reaction MoO2HCl(g) + e⁻ → MoO2Cl⁺(g) + H(g) + 2e⁻
functional: PBE0-D3(BJ)//ωB97X-D3(BJ)
remark: not checked against measurements
Eth (thermochemical, 0 K): 12.21 eV

dissociative attachment process e + SiH2(NH2) → H⁻ + SiH(NH2) in the gas phase
functional: PBE0-D3(BJ)//ωB97X-D3(BJ)
remark: not checked against measurements
Eth (thermochemical, 0 K): 1.67 eV